First-principles data

| Compound | Space group | System | Theory | Surface energy σ [J/m²] |
|---|---|---|---|---|
| C4S6 | P21/c | (010) surface | r²SCAN+rVV10 | 0.2 |